Calculated properties

Crystal & Space group & Case & Theory & Remark & Result \\
\hline
GaAl3N2As2 & P3m1 & - & PBEsol & without LO-TO splitting & highest phonon wavenumber at q = 0 (without LO–TO splitting) 674 cm^-1 \\
tetragonal CdZr$_2$ & I4/mmm, no. 139 & - & BLYP & without LO-TO splitting & highest phonon wavenumber at q = 0 (without LO–TO splitting) 168 cm^-1 \\
tetragonal MoWBa$_2$O$_8$ & I$\bar{4}$, no. 82 & - & vdW-DF-cx+U & doubtful & directionally averaged hole effective mass (harmonic mean) 3.042 m_0 \\
In4GaAs5 & I-4 & - & PBEsol & - & lowest optical phonon frequency at Γ (imaginary shown as negative) 60.12 cm^-1 \\
hexagonal MoCoN$_2$ & P6$_3$mc, no. 186 & - & PET-OMat-S (machine-learned potential) & - & K$_0$ 204 GPa \\
tetragonal ZnPbCd$_2$Se$_4$ & I$\bar{4}$2m, no. 121 & - & HLE17 & - & conduction-band effective mass 0.38 m_0 \\
tetragonal Ta$_2$Hf$_2$CN$_3$ & P4mm, no. 99 & - & optB88-vdW & - & volume 11.4 A^3/atom \\
tetragonal GaInCu$_2$S$_4$ & I$\bar{4}$, no. 82 & ε_[110] = +1.5%, uniaxial & HSE06 & - & lowest optical phonon frequency at Γ (imaginary shown as negative) 73.01 cm^-1 \\
orthorhombic CuV$_3$ & Cmmm, no. 65 & - & WC & - & computed band-gap energy 0.00 eV \\
cubic PtNi$_3$Si$_8$ & Pm$\bar{3}$m, no. 221 & - & OFR2 & - & E$_{form}$ -0.35 eV/atom \\
monoclinic InCdAgSe$_3$ & Cm, no. 8 & - & HSE12 & - & computed band-gap energy 1.05 eV \\
tetragonal AlGa$_2$BN$_4$ & P$\bar{4}$2m, no. 111 & +2.25% [100]/[001] shear strain & DSH & - & computed band-gap energy 4.68 eV \\
monoclinic ScLaNa$_2$SeS$_3$ & Pm, no. 6 & - & r2SCAN+SOC & - & directionally averaged hole effective mass (harmonic mean) 0.667 m_0 \\
hexagonal NaBrF$_2$ & P6$_3$/mmc, no. 194 & - & PBEsol & - & conduction-band effective mass 0.81 m_0 \\
Zn2STe & I-42d & - & PBEsol & - & average ε$_∞$ 7.759; long-wavelength index of refraction (isotropic average) 2.786; birefringence (n$_e$ − n$_o$) 0.026 \\
tetragonal ZnHgMg$_2$Te$_4$ & P$\bar{4}$m2, no. 115 & - & HSE06 & - & conduction-band effective mass 0.13 m_0 \\